Calculated properties

[r2SCAN+rVV10] amorphous HfO2 surface with an OH density of 6.7 nm⁻², reaction O-H* + Hf(NMe2)4 → O-Hf(NMe2)3* + HNMe2 (Hf(NMe2)4 = tetrakis(dimethylamido)hafnium) at a full inhibitor layer of dichlorodimethylsilane (bound by SiMe2Cl2 + H* → SiC2H6Cl* + HCl; 3.3 per nm²), less one molecule per cell,, simulation cell cross-section 1.19 nm² (remark: not checked against measurements; one patch of a glass that a learned potential made; the top may be a constrained point on the way into the layer): E_TS − E(separated reactants) = -0.38 eV, surface reaction barrier starting from the adsorbed state = 0.37 eV, shift of the transition-state energy by the inhibitor, inhibited less uninhibited surface, each at its best site = 1.67 eV
[r2SCAN+rVV10] bare TiN(100) slab, reaction [C3H3N2]* + Ru(EtCp)2 → EtCp* + [C3H3N2]Ru(EtCp)* (Ru(EtCp)2 = bis(ethylcyclopentadienyl)ruthenium) at a full inhibitor layer of imidazole (bound by imidazole → C3H3N2* + ½ H2; 3.9 per nm²), simulation cell cross-section 1.78 nm² (remark: not checked against measurements; from a constrained structure, not a true saddle; other bonds change too): E_TS − E(separated reactants) = 0.83 eV, surface reaction barrier starting from the adsorbed state = 1.73 eV
[optB88-vdW//r2SCAN+rVV10] clean W(110), reaction [C6H5N]H* + AlMe2(OiPr) → [C6H5N]AlMe(OiPr)* + CH4 (AlMe2(OiPr) = isopropoxodimethylaluminium) at a full inhibitor layer of aniline (bound by aniline → C6H6N* + ½ H2; 2.7 per nm²), simulation cell cross-section 1.48 nm² (remark: not checked against measurements): E_TS − E(separated reactants) = 0.00 eV, surface reaction barrier starting from the adsorbed state = 1.31 eV, energy change of reaction from isolated reactants to adsorbed products = -1.50 eV, reaction energy between isolated reactants and isolated products = -1.25 eV
[r2SCAN+rVV10] clean Cu(111), reaction RuO4 → RuO3* + O* at a full inhibitor layer of isopropanol (bound by iPrOH → C3H7O* + ½ H2; 3.4 per nm²), less one molecule per cell,, simulation cell cross-section 1.48 nm² (remark: not checked against measurements): E_TS − E(separated reactants) = -3.08 eV, surface reaction barrier starting from the adsorbed state = 0.67 eV, shift of the transition-state energy by the inhibitor, inhibited less uninhibited surface, each at its best site = -0.27 eV, energy change of reaction from isolated reactants to adsorbed products = -3.38 eV
[optB88-vdW//r2SCAN+rVV10] clean Ru(0001), reaction Ru(acac)3 → Ru(acac)2* + acac* (Ru(acac)3 = tris(acetylacetonato)ruthenium) at a full inhibitor layer of butanethiol (bound by BuSH → C4H9S* + ½ H2; 5.7 per nm²), less one molecule per cell,, simulation cell cross-section 1.57 nm² (remark: not checked against measurements; a structure isn't fully relaxed; a surface atom is drawn up, over an unknown barrier; from a constrained structure, not a true saddle): E_TS − E(separated reactants) = 4.94 eV, surface reaction barrier starting from the adsorbed state = 6.28 eV, shift of the transition-state energy by the inhibitor, inhibited less uninhibited surface, each at its best site = 7.85 eV
[HSE06-D3(BJ)//r2SCAN+rVV10] amorphous SiO2 surface with an OH density of 4.1 nm⁻², reaction O-H* + HfCp(NMe2)3 → O-Hf(C5H5)(NMe2)2* + HNMe2 (HfCp(NMe2)3 = (cyclopentadienyl)tris(dimethylamido)hafnium) at a full inhibitor layer of CF3COOH (bound by CF3COOH + OH* → C2O2F3* + H2O; 3.4 per nm²), less one molecule per cell,, simulation cell cross-section 1.45 nm² (remark: not checked against measurements; one patch of a glass that a learned potential made; the slab has a lower form): E_TS − E(separated reactants) = -0.64 eV, shift of the transition-state energy by the inhibitor, inhibited less uninhibited surface, each at its best site = 1.03 eV, energy change of reaction from isolated reactants to adsorbed products = -1.00 eV, reaction energy between isolated reactants and isolated products = -0.89 eV